Q: What does r2SCAN + spin-orbit coupling give for mobile holes (h⁺) in NaAuTe (sodium gold telluride) (P63/mmc, #194) (remark: The undoped crystal's own electrons and holes change the coefficient by 10 μV/K or more up to 10²⁰ per cm³ at 300 K, up to 10²⁰ at 600 K and up to 10²⁰ at 900 K, and the second set's often at heavier doping and lower temperature too. Those values, of which some even have their sign reversed, hang on the overlap, and on giving electrons and holes the same relaxation time. r2SCAN can close a real gap)?
A: The S at carrier concentration 1e+18 cm⁻³ and T = 900 K is -44 μV K⁻¹, the S at carrier concentration 1e+19 cm⁻³ and T = 900 K is -39 μV K⁻¹, the S at carrier concentration 1e+20 cm⁻³ and T = 900 K is 16 μV K⁻¹ and the S at carrier concentration 1e+21 cm⁻³ and T = 900 K is 79 μV K⁻¹.

Q: What does HSE06 + spin-orbit coupling give for n-type carriers in CuAuAl2O4 (copper gold aluminum oxide) (P-6m2, #187)?
A: The S at carrier concentration 1e+18 cm⁻³ and T = 900 K is -650 μV K⁻¹, the S at carrier concentration 1e+19 cm⁻³ and T = 900 K is -452 μV K⁻¹, the S at carrier concentration 1e+20 cm⁻³ and T = 900 K is -263 μV K⁻¹ and the S at carrier concentration 1e+21 cm⁻³ and T = 900 K is -129 μV K⁻¹.

Q: What does HSE06 + spin-orbit coupling give for mobile holes (h⁺) in Sc4GeTe4 (C2/m, #12)?
A: The S at carrier concentration 1e+18 cm⁻³ and T = 900 K is -34 μV K⁻¹, the S at carrier concentration 1e+19 cm⁻³ and T = 900 K is -32 μV K⁻¹, the S at carrier concentration 1e+20 cm⁻³ and T = 900 K is -15 μV K⁻¹ and the S at carrier concentration 1e+21 cm⁻³ and T = 900 K is 38 μV K⁻¹.

Q: What does r2SCAN + spin-orbit coupling give for electrons in NaCuO2 (C2/m) (remark: The undoped crystal's own electrons and holes change the coefficient by 10 μV/K or more up to 10¹⁸ per cm³ at 600 K and up to 10¹⁹ at 900 K, and the second set's often at heavier doping and lower temperature too. Those values hang on the gap, and on giving electrons and holes the same relaxation time. r2SCAN usually makes a gap too narrow. HSE06 gives these bands a gap of 2.52 eV)?
A: The S at carrier concentration 1e+18 cm⁻³ and T = 900 K is -325 μV K⁻¹, the S at carrier concentration 1e+19 cm⁻³ and T = 900 K is -476 μV K⁻¹, the S at carrier concentration 1e+20 cm⁻³ and T = 900 K is -361 μV K⁻¹ and the S at carrier concentration 1e+21 cm⁻³ and T = 900 K is -181 μV K⁻¹.